Task: estimate the r²SCAN result for Mo2WB2 (space group No. 127).
Answer: atomic volume 11.4 Å3/atom